DFT results

With MACE-MPA-0 (machine-learned potential), we obtain for the (110) surface of Nb2CrFe in P4/mmm (4.3 Å film) a surface energy of 2.04 J/m2.

Calculations on the (111) bcc Au surface (17.8 Å slab) with PBE (remark: doubtful: it includes the strain energy of another functional's geometry) yield a surface energy of 1.32 J/m2. When Au (Fm-3m) is measured, the mean surface energy is 1.39 J/m² (at melting point).

With PET-OMat-S (machine-learned potential), we obtain for the (110) HfPtS2Se2 surface in #44 (15.8 Å slab) a surface energy of 0.46 J/m2.

Calculations on the (010) NaAgH2F4 surface in #12 (8.8 Å slab) with LDA (remark: doubtful: it includes the strain energy of another functional's geometry) yield a surface energy of 0.30 J/m2.

Calculations on the (100) MgCdZnO3 surface in #11 (5.5 Å slab) with PBEsol yield a surface energy of 1.75 J/m2.

Calculations on the (11-20) surface of GeSnSSe in R3m (8.0 Å film) with r2SCAN yield a surface energy of 0.20 J/m2.

With PBEsol, we obtain for the (11-20) surface of akimotoite (MgSiO3) (7.1 Å slab) (remark: doubtful: it includes the strain energy of another functional's geometry) a surface energy of 1.52 J/m2.

With PBEsol, we obtain for the (111) fcc Ag surface (9.6 Å slab) (remark: doubtful: it includes the strain energy of another functional's geometry) a surface energy of 0.97 J/m2. Experiment gives Ag (Fm-3m) a mean surface energy of 1.14 J/m² (crystal-vapour).

Calculations on the (010) Ta3CN2 surface in #38 (9.2 Å slab) with PBEsol yield a surface energy of 3.50 J/m2.

Calculations on the (110) NaCl-type InTe surface (8.7 Å slab) with LDA (remark: doubtful: it includes the strain energy of another functional's geometry) yield a surface energy of 0.50 J/m2.

With PBEsol, we obtain for the (10-10) LiTlGe surface in #186 (7.8 Å slab) a surface energy of 0.49 J/m2.

With PBE, we obtain for the (010) monoclinic ZrO2 surface in #14 (7.9 Å slab) a surface energy of 2.17 J/m2. When ZrO2 (monoclinic, P21/c) is measured, the mean surface energy is 3.4 J/m² (surface enthalpy, anhydrous surface, averaged over facets, calorimetry on nanoparticles).

Calculations on the (100) PdNiGe2 surface in #31 (7.0 Å slab) with PET-OMat-S (machine-learned potential) yield a surface energy of 1.10 J/m2.

Calculations on the (001) W4GaS8 surface in #216 (14.7 Å slab) with PBEsol (remark: doubtful: it includes the strain energy of another functional's geometry) yield a surface energy of 0.64 J/m2.

Calculations on the (110) β-Co surface (8.6 Å slab) with PBEsol yield a surface energy of 2.89 J/m2. When Co (Fm-3m) is measured, the mean surface energy is 1.95 J/m² (solid at melting point).

Calculations on the (11-20) In2AlP3 surface in #156 (6.2 Å slab) with PBEsol+D3 (remark: doubtful: it includes the strain energy of another functional's geometry) yield a surface energy of 0.94 J/m2.